Simulation summary

LC-ωPBE predicts that a Ga dangling bond with two Sb and one O back-bond near the Al$_2$O$_3$/Ga-terminated GaSb(001) interface (0.2 Å into the GaSb from interface 1, the upper cation-terminated (001) face of GaSb against Al2O3, total charge 0, reaction: Ga• + HF → Ga-F + H) (remark: one path at one site in one model; the released atom ends up bonded, not free; an end point may not be fully relaxed; more than one step, with one saddle converged; not checked against measurements) has a transition-state energy relative to the isolated neutral dangling bond and gas-phase HF of 0.54 eV.